Computed values

F-substituted OH/Si(111) (one OH atop each outermost Si, 5.2 OH per nm² replaced), periodic surface cell, 1.15 nm² in area by r2SCAN+rVV10 (remark: from a provisional projection) -> avg. ICOHP (Si–Si back bonds, intact), before modification, surface Si binding 1 added F -5.62 eV, mean ICOHP of remaining silicon–silicon back bonds after the modification at surface Si attached to 1 added F -5.70 eV